| compound | symmetry | system | method | remark | result |
|---|---|---|---|---|---|
| AlH(CH3)2* on Al/Co-terminated CoAl(110) precovered with 3.3 CH2CHCH2/nm² | - | 0.91 nm² cell | optB88-vdW//rev-vdW-DF2 | the same calculation in rev-vdW-DF2 missed its lab check on clean surfaces; an adsorbed state may be short-lived; it may split as it lands | coverage-induced change in adsorption energy from the clean surface (positive if weaker) 0.15 eV |
| InF3(01-12) surface | - | ligand transfer F* + SiCl3(CH3) → Cl* + SiFCl2(CH3), which hands Cl to a top In atom (originally bonded to 6 F), 1.17 nm² cell | transition-state theory on rev-vdW-DF2//r2SCAN+rVV10 | r2SCAN+rVV10 missed its lab check on barriers | log10 of the rate in s⁻¹ at which a free site reacts over the barrier with the gas at 1 Torr, 150 °C 1.4; log10 of the rate in s⁻¹ at which a free site reacts over the barrier with the gas at 1 Torr, 250 °C 1.4; log10 of the rate in s⁻¹ at which a free site reacts over the barrier with the gas at 1 Torr, 350 °C 1.3; log10 of the first-order rate constant in s⁻¹ for reaction of the adsorbed reactant at 150 °C 9.1; log10 of the first-order rate constant in s⁻¹ for reaction of the adsorbed reactant at 250 °C 9.8; log10 of the first-order rate constant in s⁻¹ for reaction of the adsorbed reactant at 350 °C 10.3 |
| the reaction Rh(cod)* → Rh(cyclo[CH2CH2CHCHCH2CHCHCH])* + H* on Rh(100) | - | cod: 1,5-cyclooctadiene | harmonic transition-state theory on RPBE//rev-vdW-DF2 | - | 200 °C forward rate constant, log10(k/s⁻¹) 0.6; 300 °C forward rate constant, log10(k/s⁻¹) 2.6; 400 °C forward rate constant, log10(k/s⁻¹) 4.1; log10 of the reverse rate constant in s⁻¹ at 300 °C, per site at unit coverages 7.0 |
| the aqueous oxidation of the Ge-Si bond of Ge(SiH3)2(OH)-SiH3 (a cluster model of SiGe) by peracetic acid with HF | - | 3 further explicit waters, etchant at 1 mol/L, its parts already together, one-step oxidation | ωB97M-V/SMD//B3LYP-D4 | this method missed its lab check | free energy of the pre-reaction complex with respect to the isolated reactants at 25 °C 16.4 kJ/mol; relative Gibbs energy of the TS referenced to separated reactants (Ge-O forms, Si-O forms, Ge-Si breaks, O-O breaks, H transfers, 25 °C) 71.9 kJ/mol; free energy of the product complex with respect to the isolated reactants at 25 °C -431.6 kJ/mol |
| initially bare α-quartz SiO2(0001), closed by siloxane bridges, after replacing 1.4 O per nm² by S | - | 1.44 nm² cell | RPBE//r2SCAN+rVV10 | - | vacuum potential energy step change from the unmodified surface, relative to the deep-slab potential -0.03 eV |
| amorphous phase of In-Ga-Zn-O with 10:1:1 cation stoichiometry | - | O atom (neighbours In at 2.06 Å (which has 5 O), In at 2.11 Å (5 O), In at 2.15 Å (5 O)), defect-free, quenched sample 5 | r²SCAN | not checked against measurements; a learned potential made the glass | O 1s binding energy shift in the initial-state approximation, relative to the O mean in the pristine film -0.57 eV |
| wurtzite Zn0.67Mg0.33O with silicon substituted on 2.08% of cation sites and a compensating cation-vacancy concentration of 2.08% of cation sites | - | stress-free, one quasi-random Zn30Mg16SiO48 cell | r2SCAN+rVV10 | not checked against measurements | thickness-extensional coupling factor squared, k_t² 13.7 % |
| oxygen vacancy with incorporated hydrogen near the interface between amorphous Al2O3 and the amorphous SiO2 beneath it | - | 5.2 Å into the amorphous Al2O3 from interface 1 | HSE06 | one site in one model; includes a wider rearrangement of the stack; a lower structure may be missing; the passivant doesn't stay bonded at the defect; binding against interstitial H probably comes from the glass's unlike sites, not an attraction; its depth differs with its charge; not checked against measurements | E_bind (> 0 if bound) relative to interstitial H 2.1 Å into amorphous Al2O3, EF at mid-gap (a-Al2O3) 1.37 eV |
| reaction TiCpCl3* → TiCl3* + (Cp)* on Si-terminated C54-TiSi2(111) precovered with 17.6 Ti per nm² | - | 1.36 nm² cell | r2SCAN+rVV10//rev-vdW-DF2 | the same calculation in rev-vdW-DF2 missed its lab check on clean surfaces' barriers; may include the slab's own magnetism; DFT didn't follow the whole path | ETS − E(gas-phase reactant) -3.96 eV |
| bare α-Al2O3(1-102) | - | C atom (in C3H9Si; bonded to 3 H and Si; one of 3 alike) of reacted SiMe3Cl (split into C3H9Si (on O) and Cl (on Al)), coverage 0.82 per nm² | r2SCAN+rVV10 | other products may be lower | shortest C–H bond length 1.09 Å; length of the longest carbon–hydrogen bond 1.10 Å; d(C–Si) 1.87 Å; height z (z = 0 at the top heavy atom of the adsorbate-free surface) 2.5 Å |
| GaP | - | Nb_Ga, net spin 2 μB at charge 0 and 1 μB at charge -1 | HSE06 + one-dimensional multiphonon theory | the spin is unsure; from an extrapolated curve; such values missed their lab check badly, and real capture can be far faster | electron trapping cross-section at 300 K, direct multiphonon mechanism, trap charge 0 before capture 2.4e-15 cm²; electron trapping cross-section at 150 K, direct multiphonon mechanism, trap charge 0 before capture 3.5e-15 cm²; electron trapping cross-section at 450 K, direct multiphonon mechanism, trap charge 0 before capture 1.8e-15 cm²; direct multiphonon electron capture coefficient at 300 K for the defect in charge state 0 4.5e-08 cm³/s; Ea of the electron capture cross section around 300 K, defect initially in charge state 0 -0.02 eV |
| bixbyite In2O3 | Ia-3 | Zr on In's site next to interstitial O, charge -1, on the In site with 6 O at 2.13 to 2.23 Å, atom: In with 7 O at 2.14 to 2.58 Å, 2.1 Å from the defect | r²SCAN | - | QTAIM atomic charge of In in the ground state 1.96 e; shift in the QTAIM atomic charge of In from its value in the defect-free crystal 0.03 e |
| conversion of surface-bound N2O to surface-bound N2 and one O adatom on Ir(111) with acac preadsorbed at an areal density of 3.1 nm⁻² | - | 1.61 nm² cell, acac: acetylacetonate | harmonic transition-state theory on rev-vdW-DF2 | this method missed its lab check on clean surfaces' barriers; the layer rearranges into a lower form than its reference; the layer has a lower arrangement that the search missed; the search may have missed a lower arrangement of the layer | log10 of the reverse rate constant in s⁻¹ at 300 °C, per site at unit coverages 0.3 |
| Ge on Si's site near the interface of SiO2 on Si0.75Ge0.25(110) strained to Si | - | 0.6 Å into the amorphous SiO2 from interface 1, at a site bonded to 4 O | r²SCAN | one site in one model; shallow levels aren't counted | stable charge state across the Si0.75Ge0.25 band gap 0.00 e |
| unpassivated (110) face of rutile-structured GeO2 | - | ordered monolayer of the phosphonic acid C8H19O3P (R-PO(OH)2 → RPO3H* + H*, R = octyl, H* on a surface anion), 4.2 molecules per nm², 3 per cell | optB88-vdW on rev-vdW-DF2 geometries | this kind of calculation missed its lab check; sensitive to the slab's thickness; such changes were mostly too negative; not every molecule is bonded to the surface; a proton has passed between the heads, so the equation gives their average form | ΔWF upon coating (vacuum-level offset, band bending not included) -2.41 eV |
| hydroxylated MgO(111) (13.1 bridging OH/nm²) | - | F atom (bonded to 3 Mg of the surface) of reacted WF6 (split into F5OW (with O from the slab, with no bond to the surface) and F (on Mg)), coverage 1.09 per nm² | PBEsol ΔSCF on r2SCAN+rVV10 geometries | not checked against measurements; other products may be lower | F 1s core-electron binding energy shift (ΔCEBE) relative to F bound to W in an isolated WF6 molecule -5.83 eV |
| the aqueous cleavage of the Si-O bond of Si(OH)F2-OSiH3 (a cluster model of SiO2) by HF with H3PO4 | - | 3 further explicit waters, etchant at 1 mol/L, its parts already together, associative path | ωB97M-V/C-PCM//B3LYP-D4 | this method missed its lab check | Gibbs free energy of the second transition state (H transfer) relative to the separated reactants at 25 °C 56.8 kJ/mol; G(INT2, adduct) − G(separated reactants) at 25 °C 44.3 kJ/mol |
| amorphous phase of In-Ga-Zn-O with 3:2:1 cation stoichiometry | - | O atom (bonded to 2 In and 1 Ga; 3.79 Å from the defect) at an O vacancy holding one H (charge -1; as H on metal; the missing O was bonded to 2 In, 1 Ga and 1 Zn; nearest metals Ga at 1.9 Å, Zn at 2.1 Å, In at 2.2 Å, In at 2.4 Å and In at 3.6 Å) | HSE06 on r2SCAN geometries | such values missed their lab check; a learned potential made the glass; it may ionize in a larger cell; metals trap two of the electrons, and in HSE06 such forms are almost never as stable as charge +1 | nuclear quadrupole coupling constant C_Q of ¹⁷O 4.55 MHz |
| Ge-Si bond oxidation by H2O2 + F⁻ (aqueous, SiGe cluster model GeH3-SiH3) | - | 3 further explicit waters, etchant at 1 mol/L, its parts already together, multistep oxidation | LC-ωPBE-D3(BJ)/SMD//B3LYP-D4 | this method missed its lab check; no saddle was found, so a constrained structure stands in for it; in ωB97M-V/SMD it lies below a neighboring minimum, so is no barrier from that side | G(TS3, Si-O forming) − G(separated reactants) at 25 °C 75.4 kJ/mol |
| homogeneous gas-phase protolytic reaction between Hf(NH2)Cl3 and NH3 producing Hf(NH2)2Cl2 and HCl | - | - | ωB97M-V//ωB97X-D3(BJ) | - | Eckart tunnelling factor κ at 100 °C for the highest TS 1; Eckart tunnelling factor κ at 200 °C for the highest TS 1; Eckart tunnelling factor κ at 300 °C for the highest TS 1; Eckart tunnelling factor κ at 400 °C for the highest TS 1 |
| Ta | Im-3m | random distribution of Sb on the Ta sublattice, 12.0 per 100 lattice sites | r2SCAN on PBEsol geometries | - | Fermi-level DOS per atom 0.87 states/(eV atom) |
| a-Ga-Zn-O (cation ratio Ga:Zn = 5:1) | - | O atom (bonded to 2 Ga and 1 Zn; 2.72 Å from the defect) at interstitial H (charge -1; as H on metal; nearest metals Zn at 1.7 Å, Ga at 1.7 Å, Zn at 2.5 Å, Ga at 2.9 Å and Ga at 3.1 Å) | r²SCAN | such values missed their lab check; a learned potential made the glass; usually not the lowest form at this charge | nuclear quadrupole coupling constant C_Q of ¹⁷O -5.49 MHz; asymmetry parameter η of the electric field gradient tensor 0.82 |
| HfSiO4 | I41/amd | B on Si's site next to Si on Hf's site, charge -2, spin 1/2, about Cs symmetry, nucleus: O with 1 Si at 1.61 Å and 1 Hf at 2.10 Å, 2.37 Å from the atom with the most spin, mean of 2 alike | r2SCAN on HSE06 geometries | - | CQ(¹⁷O) -3.22 MHz; Voronoi atomic spin population ρ 0.054 electrons |
| Y_W in a-W36Si14N50 | - | mean over sites | RPBE on r2SCAN geometries | not checked against measurements; a learned potential made the glass; sites were chosen for an easy hop of the host's atom | jump barrier into an adjacent tungsten vacancy 1.01 eV |
| diffusive transport of antimony in the bulk of ruthenium | - | - | r²SCAN | this method missed its lab check | activation energy for migration of the Sb–vacancy pair on Ru sites 2.58 eV |
| Cl on O's site in amorphous In-Ga-Zn oxide (In:Ga:Zn = 4:2:3) | - | mean over sites | DD-PBE0 | a learned potential made the glass; not checked against measurements; a lower hop is often missed; one hop doesn't show how mobile it is | minimum migration barrier for a single Cl hop in the +1 charge state 1.55 eV |
| gas-phase reaction of Zn(C2H5)2 with (CH3)3CNH2 to form Zn((CH3)3CNH)(C2H5) by proton transfer and C2H6 elimination | - | - | transition-state theory with Eckart tunneling on r2SCAN-D4//ωB97X-D3(BJ) | the same calculation in ωB97M-V missed its lab check on rates | log10 k_HPL at 100 °C (k in cm³/molecule/s) -24.9; log10 k_HPL at 200 °C (k in cm³/molecule/s) -23.1; log10 k_HPL at 300 °C (k in cm³/molecule/s) -21.8; log10 k_HPL at 400 °C (k in cm³/molecule/s) -20.8 |
| amorphous Ga-Zn oxide (Ga:Zn = 1:2) | - | O atom (bonded to 1 Ga and 2 Zn; 3.78 Å from the defect) at interstitial H (charge -1; as a hydroxyl; nearest metals Ga at 2.5 Å, Zn at 2.6 Å, Ga at 2.7 Å, Zn at 2.7 Å and Zn at 2.7 Å) | LAK on r2SCAN geometries | such values missed their lab check; a learned potential made the glass; metals trap two of the electrons, and in HSE06 such forms are almost never as stable as charge +1 | nuclear quadrupole coupling constant C_Q of ¹⁷O 4.45 MHz |
| clean silicon (100) surface with p(2×2) dimer buckling | - | band of the Si-Cl stretch of Cl bonded to Si (one mode per cell) at the reacting site after the step HfCl4 → HfCl3* + Cl*, 1.2 nm² cell | r2SCAN+rVV10 | the product may have lower forms | average length of the stretching bonds 2.074 Å; axial component of the bond's Cartesian interatomic force constant 13.7 eV/Å² |
| (0001)-oriented hexagonal La2O3 with a hydroxylated surface carrying 10.0 OH sites per nm² | - | O atom (in HO2; bonded to O, and to 3 La of the surface) of the adsorbed product of the step OH* + H2O2 → OOH* + H2O, coverage 0.83 per nm² | r2SCAN ΔSCF on r2SCAN+rVV10 geometries | not checked against measurements; one of several forms of this termination; the surface is metastable, as it has a lower form; the product may have lower forms | initial-state O 1s binding-energy shift referenced to O with H and O neighbors in gas-phase H2O2 -2.59 eV |
| adsorbed Ti atom on an isolated WSe2 monolayer (2H polytype) with both in-plane lattice constants expanded by 4% | - | - | HSE06 | the same atoms are lower as another defect; the spin is unsure; a carrier spreads over the cell; such sites, shapes and spins missed their lab check | net magnetic moment from spin at q = 0 2 μB |
| monoclinic ZrO2 | - | Sr_Zr-Ta_Zr pair, charge 0, spin 1/2, about C1 symmetry, nucleus: Zr with 7 O at 2.04 to 2.24 Å, 3.13 Å from the atom with the most spin | HSE06 | this charge is never the stable one | quadrupolar coupling constant of ⁹¹Zr -24.0 MHz; ηQ 0.23; Voronoi atomic spin population ρ -0.005 electrons; s contribution to the site's PAW-sphere spin magnetisation -0.001 electrons; d-orbital spin population in the atom's PAW sphere -0.003 electrons |